First-principles data

r²SCAN predicts that Ta2S5 in C2/m has a mean bond length between the S site and its 2 nearest neighbours of 2.359 Å.